HfO₄Si (No. 141), substitutional F impurity at the O site, charge +1, atom: O with 1 Si at 1.59 Å and 2 Hf at 2.17 to 2.26 Å, 2.4 Å from the defect
functional: r²SCAN ΔSCF
remark: such values missed their lab check
ΔEB(O 1s) relative to the perfect crystal: 0.87 eV
initial-state component of the oxygen 1s XPS chemical shift, referenced to the defect-free host: 0.75 eV
screening contribution to the O 1s binding-energy shift with respect to the pristine crystal: 0.12 eV

zinc-blende CSi, substitutional Cd impurity at the C site, charge +1, 3 unpaired electrons, no free-carrier scattering
functional: r²SCAN + T-matrix and Boltzmann transport
remark: this method missed its lab check on dopants that give free carriers; the defect's scattering is probably a little low; leaves out scattering by the defect's spin or reorientation; may not be converged in the phonon mesh
lattice thermal conductivity κL (300 K, 1e17 defects/cm³): 502 W/m·K
phonon heat conductivity for 1 × 10¹⁸ defects per cubic centimetre at 300 K: 487 W/m·K
κ_lat(300 K) at a defect concentration of 1×10¹⁹ cm⁻³: 397 W/m·K
phononic thermal conductivity at 300 K with 1 × 10²⁰ defects per cubic centimeter: 184 W/m·K

pristine surface of amorphous InGaZnO₄, Si atom (in SiH3; bonded to 3 H, and to O of the surface) of reacted SiH4 (split into SiH3 (on O) and H (on Ga)), coverage 0.86 per nm²
functional: HSE06 ΔSCF on r²SCAN+rVV10 geometries
remark: not checked against measurements; one small patch, and a learned potential made the glass; other products may be lower
Si 2p3/2 CLS relative to Si coordinated to 4 H in an isolated SiH₄ molecule: -0.73 eV

gas-phase dissociation SiH2(NEt2) → SiH(NEt2) + H
functional: ωB97M-V//ωB97X-D3(BJ)
remark: not checked against measurements
BDE at 0 K: 2.03 eV

HfF₄(100) facet, ligand transfer F* + Si(CH3)4 → CH3* + SiF(CH3)3, which hands CH3 to a top Hf atom (originally bonded to 6 F), 1.52 nm² cell
functional: rev-vdW-DF2//r²SCAN+rVV10
remark: not checked against measurements
adsorption energy of the unreacted molecule (negative = exothermic): -0.39 eV
reaction energy at infinite separation of both reactants and products: 0.71 eV
energy of the adsorbed product state with respect to the separated reactants: -0.06 eV
desorption energy (E_des) of the gas-phase product: 0.77 eV

gas-phase reaction [TiBr4]2 → 2 TiBr4
functional: r²SCAN-D4//PBE0-D3(BJ)
remark: not checked against measurements; the dimer is a loose pair
dissociation enthalpy at 298 K: 8.8 kJ/mol

electron-impact cracking of GeHBr₃ gas to GeBr₃⁺ + H + 2e⁻
functional: ωB97M-V//ωB97X-D3(BJ)
remark: not checked against measurements
thermochemical reaction threshold ΔE(0 K): 11.25 eV

HfN (Fm-3m), Co migration by the vacancy mechanism, on Hf's site, paired with a vacancy of Hf
functional: RPBE on r²SCAN geometries
remark: not checked against measurements; activation energies built on it missed their lab check
barrier to long-range 3D migration: 2.90 eV
maximum saddle-point energy of the dopant-moving jumps, with the lowest dopant–vacancy pair as zero: 2.90 eV

gas-phase reaction AlMeCl2 + HF → AlMeFCl + HCl
functional: transition-state theory on ωB97M-V//PBE0-D3(BJ)
remark: not checked against measurements; the saddle lies below the separated products; the reactants first form a complex; the barrier from the reactants' complex may be much higher
log10 of the pseudo-first-order rate constant in s⁻¹ at 100 Pa of co-reactant and 300 °C: 6.3
log10 of the pseudo-first-order rate constant in s⁻¹ at 100 Pa of co-reactant and 400 °C: 5.8

intermediate in the aqueous cleavage of the Si-O bond of Si(OH)3-OHf(OH)3 (a cluster model of a silicate of Hf) by H3PO4, 3 further explicit waters, etchant at 1 mol/L, associative path; at this point: adduct
functional: ωB97M-V/SMD//B3LYP-D4
WBI of the Si–O bond to the leaving group: 0.46
IAO-derived charge of the silicon center: 1.89 e
net atomic charge of the leaving O from IAO population analysis: -0.82 e

Cu substituting for Ir at the Σ3 (111)[1-10] symmetric tilt grain boundary in CsCl-type IrAl, one solute atom per 0.62 nm²
functional: DFT-PBEsol
remark: not checked against measurements; the fracture surfaces are metastable
Rice-Wang change in work of separation per solute atom, solute at its most stable site on either fracture surface (negative if embrittling): -1.42 eV

cubic Y2O3 (Ia-3), vacancy of Y, charge -2, spin 1/2, on the Y site with 6 O at a mean 2.28 Å, about C1 symmetry, nucleus: O with 3 Y at 2.29 to 2.41 Å, with the most spin
functional: DD-PBE0 on HSE06 geometries
remark: this charge is never the stable one
¹⁷O A_iso: -42.0 MHz
¹⁷O axial hyperfine parameter b with A∥ = a + 2b: -128 MHz
¹⁷O NQCC: -16.2 MHz
integrated spin magnetization in the atom's Voronoi volume: 0.899 electrons

bare TiN(100), reaction Ru(tmm)(CO)3 → Ru(tmm)(CO)2* + CO* (Ru(tmm)(CO)3 = tricarbonyl(trimethylenemethane)ruthenium) at a full inhibitor layer of butanethiol (bound by BuSH → C4H9S* + ½ H2; 5.6 per nm²), 1.78 nm² cell, gas at 10 Pa
functional: transition-state theory on rev-vdW-DF2//r²SCAN+rVV10
remark: not checked against measurements; from a constrained structure, not a true saddle; its electronic state is in doubt; the final products' energy is unknown; the inhibitors move aside, over an unknown barrier; the reference layer relaxed to a lower form; with estimated vibrations
log10 of the net rate per site in s⁻¹ at 150 °C, ignoring competing reactions: -71.0
log10 of the net rate per site in s⁻¹ at 250 °C, ignoring competing reactions: -57.9
log10 of the net rate per site in s⁻¹ at 350 °C, ignoring competing reactions: -48.9

H interstitial near the amorphous HfO₂/amorphous InGa₃Zn₂O₈ interface, 6.3 Å into the amorphous InGa3Zn2O8 from interface 1, bonded to 1 O at charge +1, bonded to 1 Ga + 1 Zn at charge -1, Fermi level at the VBM of amorphous InGa3Zn2O8, against H2 molecules
functional: DFT-r2SCAN
remark: one site in one model; includes a wider rearrangement of the stack; not converged with the cell's size; not checked against measurements
formation energy, charge state +1: -2.66 eV

TS1 of Si-N scission by H₃PO₄(aq) (silicon nitride modeled as the cluster Si(OH)₂F-NHSiH₃), 3 further explicit waters, etchant at 1 mol/L, associative path; at this point: Si-O forms
functional: B3LYP-D4/C-PCM
silicon–nitrogen separation along the bond to the leaving group: 1.705 Å
magnitude of the imaginary vibrational frequency: 117 cm-1
r(Si–O, forming): 2.276 Å
∠(forming bond, bond to LG): 81 deg

dimerized Si(100) (2×1) fully covered by OH/H pairs, one per dimer, with the OH groups in line along one side of the row, surface O atom (bonded to H and Si, and to Hf of the adsorbate; donating an H bond to O; level with the adsorbate-free surface's top heavy atom) beside intact adsorbed HfBr4, coverage 0.85 per nm²
functional: r²SCAN+rVV10
bond distance R(O–H): 0.99 Å
bond distance R(O–Si): 1.74 Å
oxygen–hafnium bond distance to the adsorbate: 2.24 Å
d(H···O) of the donated H-bond: 1.88 Å

gaseous InF2(NH2), name: amidodifluoroindium
functional: PBE0-D3(BJ)//ωB97X-D3(BJ)
remark: not checked against measurements
vertical ionization energy: 10.64 eV
adiabatic ionization energy (AIE): 9.70 eV
electron affinity (vertical): 0.71 eV
AEA: 1.66 eV
VDE (anion): 2.86 eV

amorphous SiO₂ with 4.1 OH/nm², reaction Ru(chd)(CO)3 → Ru(chd)(CO)2* + CO (Ru(chd)(CO)3 = tricarbonyl(1,3-cyclohexadiene)ruthenium) at a full inhibitor layer of trimethoxy(propyl)silane (bound by Si(nPr)(OMe)3 + H* → SiC5H13O2* + CH4O; 2.8 per nm²), less one molecule per cell,, 1.45 nm² cell, gas at 10 Pa
functional: transition-state theory on rev-vdW-DF2//r²SCAN+rVV10
remark: not checked against measurements; an unconfirmed saddle; one patch of a glass that a learned potential made; the separated products may be too high; the slab has a lower form; with estimated vibrations
log10 of the net rate per site in s⁻¹ at 150 °C, ignoring competing reactions: -14.4
log10 of the net rate per site in s⁻¹ at 250 °C, ignoring competing reactions: -12.0
log10 of the net rate per site in s⁻¹ at 350 °C, ignoring competing reactions: -10.3

(Nb, N) co-substituted perovskite SrTiO₃ (1 Nb on Ti sites and 1 N on O sites per 4 formula units), lowest arrangement found, stress-free, space group P4, pseudocubic axes a ≤ b ≤ c
functional: DFT (LDA)
remark: the same calculation in PBEsol on the r2SCAN+rVV10 structure missed its lab check
aa component of the electronic dielectric tensor: 6.32
b-axis optical permittivity: 6.32
optical permittivity ε∞ along c: 6.74

hafnium copper germanide Hf₃Cu₄Ge₂ (No. 189), r2SCAN structure
functional: r²SCAN + Boltzmann transport with a constant mean free path
remark: this method missed its lab check
normal Hall coefficient at 295 K (low field along a, negative for n-type conduction): -6.67 ×10⁻¹⁰ m³/C
weak-field ordinary Hall constant at 295 K for a c-axis field (positive if hole-like): 0.248 ×10⁻¹⁰ m³/C
orientationally averaged weak-field ordinary Hall coefficient at 295 K: -4.36 ×10⁻¹⁰ m³/C

interstitial hydrogen close to the interface of SiO₂ with the (11̄00) face of 4H-SiC, 0.1 Å into the 4H-SiC from interface 1, bonded to 1 O at charge +1, bonded to 1 O at charge -1
functional: TASK
remark: one site in one model; shallow levels aren't counted; the H stays a proton, with its electrons on the stack's own atoms; its depth differs with its charge
equilibrium defect charge at EF − EV = 0, referenced to the 4H-SiC valence band: 1 e
thermodynamically stable charge state with the Fermi level at the 4H-SiC CBM: -1 e

SiF2N(CH3)2 adsorbed on Si-terminated NiSi2(111)
functional: optB88-vdW//rev-vdW-DF2
remark: the same calculation in rev-vdW-DF2 missed its lab check
E_form relative to CH₄, NH₃, SiH₄, HF and H₂ gases: -2.20 eV

a-InGaZnO (In:Ga:Zn = 4:2:3), O atom (bonded to 2 In and 1 Ga at 1.83 to 2.14 Å), defect-free, quenched sample 5
functional: r²SCAN with semicore states
remark: such values missed their lab check; a learned potential made the glass
¹⁷O NMR quadrupolar coupling parameter C_Q: 3.78 MHz

amorphous In-Zn mixed oxide with a molar In-to-Zn ratio of 1:3, Zn atom (neighbours O at 1.94, 1.98 and 2.04 Å; H at 1.72 Å; nearest metal Zn at 2.60 Å; 1.72 Å from the defect) at interstitial H (charge -1; as H on metal; nearest metals Zn at 1.7 Å, Zn at 1.8 Å, Zn at 2.5 Å, Zn at 2.6 Å and Zn at 3.0 Å)
functional: DFT-r2SCAN
remark: such values missed their lab check; a learned potential made the glass; usually not the lowest form at this charge; includes a lasting rearrangement of the glass
zinc-67 quadrupolar coupling C_Q: -14.9 MHz
asymmetry parameter η of the electric field gradient tensor: 0.80